With Boltzmann equation in r²SCAN, we obtain for CuGaSiSe4 (space group I-4) an off-diagonal fraction κ_OD/κ_L at 300 K (BTE, r2SCAN) of 1.07 %, a max-to-min anisotropy ratio of the phonon thermal conductivity at 300 K from r²SCAN BTE calculations of 1.40, a smallest principal value of the lattice thermal conductivity tensor at 300 K from the Boltzmann transport equation with r²SCAN of 6.40 W/(m·K), an average relative linewidth ⟨Γ/ω⟩ at 300 K from the r2SCAN phonon Boltzmann equation of 1.43 % and an average lattice thermal conductivity at 300 K (r2SCAN) of 7.3 W/(m·K).
Calculations on Cd2SeTe2Zn (space group #36) with Boltzmann equation in r²SCAN+rVV10 yield an off-diagonal fraction κ_OD/κ_L at 300 K (BTE, r2SCAN) of 2.98 %, a max-to-min anisotropy ratio of the phonon thermal conductivity at 300 K from r²SCAN BTE calculations of 1.14, a smallest principal value of the lattice thermal conductivity tensor at 300 K from the Boltzmann transport equation with r²SCAN of 3.29 W/(m·K), an average relative linewidth ⟨Γ/ω⟩ at 300 K from the r2SCAN phonon Boltzmann equation of 2.15 % and an orientation-averaged phonon thermal conductivity at 300 K from r²SCAN Boltzmann transport calculations of 3.51 W/(m·K).
With Boltzmann equation in r²SCAN+rVV10, we obtain for Cs2Se3Te (space group #14) an off-diagonal fraction κ_OD/κ_L at 300 K (BTE, r2SCAN) of 39.99 %, a max-to-min anisotropy ratio of the phonon thermal conductivity at 300 K from r²SCAN BTE calculations of 1.23, a smallest principal value of the lattice thermal conductivity tensor at 300 K from the Boltzmann transport equation with r²SCAN of 0.23 W/(m·K), an average relative linewidth ⟨Γ/ω⟩ at 300 K from the r2SCAN phonon Boltzmann equation of 6.94 % and an orientation-averaged phonon thermal conductivity at 300 K from r²SCAN Boltzmann transport calculations of 0.27 W/(m·K).
Calculations on GeInSe (space group #166) with Boltzmann equation in r²SCAN+rVV10 yield an off-diagonal fraction κ_OD/κ_L at 300 K (BTE, r2SCAN) of 0.00 %, a max-to-min anisotropy ratio of the phonon thermal conductivity at 300 K from r²SCAN BTE calculations of 8.52, a smallest principal value of the lattice thermal conductivity tensor at 300 K from the Boltzmann transport equation with r²SCAN of 1.90 W/(m·K), an average relative linewidth ⟨Γ/ω⟩ at 300 K from the r2SCAN phonon Boltzmann equation of 0.60 % and a r²SCAN+rVV10 κ_l,avg at T = 300 K of 11.41 W/(m·K).